Q: What does r2SCAN give for C solute at the Σ9 (114)[1$\bar{1}$0] STGB in bcc W (interstitially segregated, 4.69 solute atoms per square nanometre)?
A: The minimum C-W distance is 2.19 angstrom, the Bader partial charge on the C solute is -1.65 e and the change in grain boundary normal expansion with respect to the clean boundary is 0.08 angstrom.